Simulation summary

DD-RSH-CAM run on rhombohedral Bi3SbTe6 (R-3m), tungsten interstitial (W_i), chemically ordered alloy finished: W–Te nearest-neighbour bond length for charge +3 = 2.81 angstrom, W–Sb nearest-neighbour bond length for charge +2 = 2.74 angstrom, W–Sb nearest-neighbour bond length for charge +1 = 2.70 angstrom, W–Sb nearest-neighbour bond length for charge 0 = 2.67 angstrom
HSE06 run on rhombohedral Bi2Te3 (R-3m), interstitial W finished: W–Te nearest-neighbour bond length for charge +3 = 2.82 angstrom, W–Te nearest-neighbour bond length for charge 0 = 2.45 angstrom